tetragonal Al3V4 (No. 139)
functional: HSE06 hybrid DFT
N(E) within ~0.2 eV of EF: 0.325 states/eV per atom